{"formula": "Au2HfAl", "sg": "Fm-3m", "xc": "PBEsol, at 300 K with vibrations", "mean atomic volume at T = 300 K from the PBEsol functional with lattice vibrations [A^3/atom]": 17.70}